DFT results

With optB88-vdW//rev-vdW-DF2, we obtain for CH2OH adsorbed on Ir(111) precovered with 1.9 hfac per nm² (1.61 nm² cell, hfac: hexafluoroacetylacetonate) (remark: the same calculation in rev-vdW-DF2 missed its lab check on clean surfaces) a formation energy taking CH4(g), H2O(g) and H2(g) as reference states of 0.73 eV. With rev-vdW-DF2, we obtain for the CH2OH adsorbate on Ru(10-15) precovered with ethylcyclopentadienyl at an areal density of 1.8 nm⁻² (slab cell with a surface area of 1.69 nm²) (remark: this method missed its lab check on clean surfaces) a formation energy taking CH4(g), H2O(g) and H2(g) as reference states of 0.66 eV. Calculations on cyclo[CCCH2CCHCHCHCH] adsorbed on the mixed Al/Cu termination of θ-CuAl2(101) with RPBE//rev-vdW-DF2 (remark: the same calculation in rev-vdW-DF2 missed its lab check) yield a reaction energy of formation from gaseous CH4 and gaseous H2 of 12.57 eV.